DFT results

formula, case, method, remark, result
amorphous In-Ga-Zn oxide (In:Ga:Zn = 2:1:1), "O atom (bonded to 2 In and 1 Zn; 3.73 Å from the defect) at an O vacancy (charge 0; the missing O was bonded to 1 In, 1 Ga and 1 Zn; nearest metals Ga at 1.4 Å, In at 1.8 Å, Zn at 2.0 Å, In at 3.6 Å and In at 3.8 Å)", HSE06 on r2SCAN geometries, such values missed their lab check; a learned potential made the glass, C_Q(¹⁷O) 4.91 MHz
"InGaZnO₄ (amorphous, low density, 5.53 g/cm³)", "O atom (bonded to 2 In and 1 Ga at 1.83 to 2.15 Å), defect-free, quenched sample 8", r2SCAN with semicore states, such values missed their lab check; a learned potential made the glass, C_Q(¹⁷O) 4.37 MHz
amorphous In-Ga-Zn oxide (In:Ga:Zn = 10:1:1), "O atom (bonded to 3 In and 1 Zn; 2.68 Å from the defect) at interstitial H (charge -1; as a hydroxyl; nearest metals In at 2.5 Å, In at 2.8 Å, In at 2.8 Å, Ga at 2.8 Å and Zn at 2.9 Å)", r²SCAN, "such values missed their lab check; a learned potential made the glass; it may ionize in a larger cell; metals trap two of the electrons, and in HSE06 such forms are almost never as stable as charge +1; includes a lasting rearrangement of the glass", C_Q(¹⁷O) 2.25 MHz; asymmetry η_Q of the quadrupole coupling tensor 0.03
amorphous In-Ga oxide (In:Ga = 3:1), "O atom (bonded to 4 In; 3.54 Å from the defect) at an O vacancy (charge 0; the missing O was bonded to 4 In; nearest metals In at 1.9 Å, In at 2.1 Å, In at 2.3 Å, In at 3.0 Å and Ga at 3.2 Å)", LAK on r2SCAN geometries, such values missed their lab check; a learned potential made the glass; it may ionize in a larger cell, C_Q(¹⁷O) 1.74 MHz
a-InGaZnO (In:Ga:Zn = 5:1:6), "O atom (bonded to 4 In; 3.97 Å from the defect) at interstitial H (charge -1; as a hydroxyl; nearest metals Zn at 2.4 Å, In at 2.6 Å, In at 2.8 Å, In at 2.9 Å and In at 3.1 Å)", r²SCAN, "such values missed their lab check; a learned potential made the glass; metals trap two of the electrons, and in HSE06 such forms are almost never as stable as charge +1; includes a lasting rearrangement of the glass", C_Q(¹⁷O) 2.00 MHz; asymmetry η_Q of the quadrupole coupling tensor 0.26
amorphous GaZnO_x (Ga/Zn = 2/1), "O atom (bonded to 2 Ga and 2 Zn; 3.82 Å from the defect) at interstitial H (charge -1; as a hydroxyl; nearest metals Ga at 2.4 Å, Ga at 2.4 Å, Ga at 2.5 Å, Ga at 2.5 Å and Ga at 2.6 Å)", r²SCAN, "such values missed their lab check; a learned potential made the glass; metals trap two of the electrons, and in HSE06 such forms are almost never as stable as charge +1", C_Q(¹⁷O) -2.85 MHz; asymmetry η_Q of the quadrupole coupling tensor 0.76
amorphous GaZnO_x (Ga/Zn = 1/2), "O atom (bonded to 1 Ga and 2 Zn; 3.42 Å from the defect) at interstitial H (charge +1; as a hydroxyl; nearest metals Zn at 2.5 Å, Zn at 2.7 Å, Zn at 2.8 Å, Ga at 2.8 Å and Ga at 3.1 Å)", LAK on r2SCAN geometries, such values missed their lab check; a learned potential made the glass; includes a lasting rearrangement of the glass, C_Q(¹⁷O) 4.78 MHz
amorphous form of Ga₂O₃, "O atom (bonded to 3 Ga; 3.37 Å from the defect) at interstitial H (charge +1; as a hydroxyl; nearest metals Ga at 2.4 Å, Ga at 2.5 Å, Ga at 2.6 Å, Ga at 2.7 Å and Ga at 3.2 Å)", LAK on r2SCAN geometries, such values missed their lab check; a learned potential made the glass, C_Q(¹⁷O) 5.34 MHz
amorphous In-Zn oxide (In:Zn = 2:1), "O atom (bonded to 2 In and 2 Zn; 3.69 Å from the defect) at an O vacancy (charge +2; the missing O was bonded to 3 In and 1 Zn; nearest metals Zn at 1.9 Å, In at 2.1 Å, In at 2.4 Å, In at 2.9 Å and In at 3.3 Å)", LAK on r2SCAN geometries, such values missed their lab check; a learned potential made the glass; includes a lasting rearrangement of the glass, C_Q(¹⁷O) 1.66 MHz
a-InGaZnO (In:Ga:Zn = 4:2:3), "O atom (bonded to 1 In and 3 Zn; 3.71 Å from the defect) at interstitial H (charge +1; as a hydroxyl; nearest metals Zn at 2.4 Å, Zn at 2.5 Å, Zn at 2.6 Å, In at 2.8 Å and In at 3.6 Å)", HSE06 on r2SCAN geometries, such values missed their lab check; a learned potential made the glass; includes a lasting rearrangement of the glass, C_Q(¹⁷O) 2.40 MHz
a-InGaZnO (In:Ga:Zn = 3:1:2), "O atom (bonded to 3 In and 1 Zn; 3.92 Å from the defect) at an O vacancy holding two H (charge 0; as two H on metals; the missing O was bonded to 2 In, 1 Ga and 1 Zn; nearest metals In at 2.1 Å, In at 2.1 Å, Ga at 2.3 Å, Zn at 2.8 Å and Ga at 3.3 Å)", LAK on r2SCAN geometries, such values missed their lab check; a learned potential made the glass; includes a lasting rearrangement of the glass, C_Q(¹⁷O) 1.50 MHz
amorphous In-Zn oxide (In:Zn = 1:3), "O atom (bonded to 1 In and 4 Zn; to 1 In and 3 Zn without the defect; 3.08 Å from the defect) at an O vacancy holding one H (charge +1; as H on metal; the missing O was bonded to 2 In and 2 Zn; nearest metals In at 2.1 Å, Zn at 2.2 Å, In at 2.5 Å, Zn at 2.7 Å and Zn at 2.7 Å)", r²SCAN, such values missed their lab check; a learned potential made the glass, C_Q(¹⁷O) -2.64 MHz; asymmetry η_Q of the quadrupole coupling tensor 0.84
a-InGaZnO (In:Ga:Zn = 1:2:1), "O atom (bonded to 3 Ga; 2.72 Å from the defect) at interstitial H (charge -1; as H on metal; nearest metals Ga at 1.6 Å, Ga at 2.4 Å, Ga at 2.7 Å, Ga at 2.8 Å and Zn at 3.4 Å)", LAK on r2SCAN geometries, such values missed their lab check; a learned potential made the glass; usually not the lowest form at this charge, C_Q(¹⁷O) 4.75 MHz
a-InGaZnO (In:Ga:Zn = 2:3:1), "O atom (bonded to 3 In and 1 Zn; 3.11 Å from the defect) at interstitial H (charge +1; as a hydroxyl; nearest metals Ga at 2.6 Å, In at 2.6 Å, Ga at 2.7 Å, In at 2.8 Å and In at 3.0 Å)", r²SCAN, such values missed their lab check; a learned potential made the glass, C_Q(¹⁷O) 3.60 MHz; asymmetry η_Q of the quadrupole coupling tensor 0.25
amorphous In-Ga-Zn oxide (In:Ga:Zn = 1:3:2), "O atom (bonded to 2 Ga and 1 Zn; 2.91 Å from the defect) at an O vacancy holding one H (charge +1; as H on metal; the missing O was bonded to 1 In, 1 Ga and 2 Zn; nearest metals Ga at 1.8 Å, Zn at 1.9 Å, In at 2.4 Å, Zn at 2.6 Å and Ga at 3.6 Å)", r²SCAN, such values missed their lab check; a learned potential made the glass, C_Q(¹⁷O) 4.73 MHz; asymmetry η_Q of the quadrupole coupling tensor 0.76
a-InGaZnO (In:Ga:Zn = 1:1:4), "O atom (bonded to 1 In and 3 Zn; 3.89 Å from the defect) at interstitial H (charge +1; as a hydroxyl; nearest metals Zn at 2.5 Å, In at 2.6 Å, Ga at 2.7 Å, In at 2.8 Å and Zn at 2.9 Å)", LAK on r2SCAN geometries, such values missed their lab check; a learned potential made the glass, C_Q(¹⁷O) -1.27 MHz